* Al0.062Sc1.938Te3 in Fddd, random mixed crystal: HSE gaps to the conduction edge at other points (zone-boundary point k = (0, 1, 0)) 0.64 eV, gaps to the conduction edge at other points (near k = (0.79, 0, 0)) 0.85 eV, gaps to the conduction edge at other points (near k = (0.5, 0, 0)) 1.00 eV
* Zr0.5Ti0.5S3 in P2_1/m, random mixed crystal: HSE gaps to the conduction edge at other points (near k = (0.22, 0, −0.02)) 1.78 eV, gaps to the conduction edge at other points (zone-boundary point k = (0.5, 0, −0.5)) 1.90 eV, gaps to the conduction edge at other points (zone-boundary point k = (0.5, 0, 0)) 1.91 eV